Calculated properties

Ag3Sb on 6H-SiC (0001)
functional: r²SCAN
specific interfacial energy: 1.79 J/m²

GaS (0001) (P63/mmc)/MoS2 (0001) (R3m) junction
functional: r2SCAN+rVV10
work of interfacial separation: 0.25 J/m²
shortest interatomic distance across the interface: 3.47 Å
interfacial dipole shift: -0.07 eV

crystalline Ti3HfN4/a-Al2O3, with 7 interfacial O atoms per nm²
functional: r2SCAN with HSE06 band edges
remark: a learned potential made the glass; doubtful
Schottky barrier Φp: 2.495 eV

Ni(111) on ZrO2-ended BaZrO3(001) (cubic perovskite structure)
functional: r2SCAN+rVV10 with HSE06 band edges
Schottky barrier Φn: 1.75 eV

P (010) (Cmce)/MgGeN2 (010) (Pna21) junction
functional: r2SCAN+rVV10
work of interfacial separation: 0.62 J/m²
shortest interatomic distance across the interface: 1.70 Å
interfacial dipole shift: 0.71 eV

ZnSiAs2 (101) (I-42d) deposited on ZnSnP2 (101) (I-42d), coincidence cell 2
functional: HSE06
remark: not checked against measurements
valence band offset (film relative to the substrate): 0.20 eV
conduction band offset (film relative to the substrate): 0.17 eV

W (110)/CaTiO3 (001)
functional: r2SCAN+rVV10
remark: this method failed a lab check: a work of adhesion's change between two substrates
work of separation (WoS): 1.97 J/m²
Wad (capped at 2γ_metal): 1.97 J/m²
equilibrium wetting angle θeq: 120 degrees

NbN (100) (Fm-3m)/Ag3PO4 (100) (P-43n) contact
functional: r2SCAN+rVV10 with HSE06 band edges
remark: this method failed a lab check: a barrier's change between two metals on one substrate
Schottky barrier Φn: 0.47 eV
Schottky barrier Φp: 1.30 eV